Computed values

formula; space group; theory; unscreened Drude plasma frequency ħω_p [eV]; smallest principal Drude plasma energy ħω_p [eV]; lowest plasmon excitation energy [eV]; plasmonic quality factor −ε_1/ε_2 at 633 nm; solar absorptance of an opaque sample [%]; visible transmittance T_vis at a film thickness of 10 nm [%]
Ni2Zn3Sn2; P63/mmc, No. 194; r²SCAN; 5.79; 4.62; 14.12; 0.09; 37; 22